Calculated properties

Task: estimate the r2SCAN result for ThPb5K3F17 [P1].
Answer: density 6.67 g/cm³, energy above competing phases 24 meV/atom and cohesive energy 4.47 eV/atom

Task: estimate the r2SCAN+rVV10 result for Ca2GeSe3 [Immm].
Answer: density 4.36 g/cm³ and cohesive energy 4.34 eV/atom

Task: estimate the r2SCAN+rVV10 result for NbPTe [Immm].
Answer: density 7.00 g/cm³, energy above competing phases 149 meV/atom, cohesive energy 4.88 eV/atom and states at Fermi level 0.40 per eV per atom

Q: What does r2SCAN+rVV10 give for SnIn3O6 [R-3]?
A: The density is 6.78 g/cm³, the energy above competing phases is 48 meV/atom and the cohesive energy is 4.67 eV/atom.

Task: estimate the r2SCAN result for TiAl2ZnN4 [Pmn2_1].
Answer: density 4.15 g/cm³, energy above competing phases 23 meV/atom and cohesive energy 5.39 eV/atom

Task: estimate the r2SCAN result for BeNaP [P4/nmm].
Answer: density 2.22 g/cm³, energy above competing phases 25 meV/atom and cohesive energy 3.32 eV/atom

Task: estimate the r2SCAN result for Al3GaN4 [P-43m].
Answer: density 4.03 g/cm³, energy above competing phases 20 meV/atom and cohesive energy 5.46 eV/atom

Q: What does r2SCAN+U give for MgVO2 [Fd-3m]?
A: The density is 4.60 g/cm³.

Q: What does r2SCAN+rVV10 give for Ge5As4P25 [C2]?
A: The density is 3.27 g/cm³, the energy above competing phases is 13 meV/atom and the cohesive energy is 3.57 eV/atom.

Task: estimate the r2SCAN+rVV10 result for IrRhSe3 [R-3] (without spin polarization).
Answer: density 9.37 g/cm³ and cohesive energy 4.72 eV/atom

Task: estimate the r2SCAN result for Na5C2N7 [I4/mmm].
Answer: density 2.15 g/cm³, energy above competing phases -3 meV/atom and cohesive energy 4.32 eV/atom

Task: estimate the r2SCAN+rVV10 result for CuCsSe4 [P2_12_12_1].
Answer: density 4.70 g/cm³, energy above competing phases 34 meV/atom and cohesive energy 3.10 eV/atom

Q: What does r2SCAN give for IrZrY2 [Pnma]?
A: The density is 7.51 g/cm³, the energy above competing phases is 92 meV/atom, the cohesive energy is 5.79 eV/atom and the states at Fermi level is 1.12 per eV per atom.

Q: What does r2SCAN+rVV10 give for GaBeAsTe [Pmn2_1]?
A: The density is 5.21 g/cm³, the energy above competing phases is 11 meV/atom and the cohesive energy is 3.56 eV/atom.

Task: estimate the HSE06+D3 result for GaInTe2 [I4/mcm].
Answer: density 6.57 g/cm³ and energy above competing phases 37 meV/atom

Q: What does rev-vdW-DF2 give for NBrO3 [P2_12_12_1]?
A: The density is 2.93 g/cm³ and the energy above competing phases is 22 meV/atom.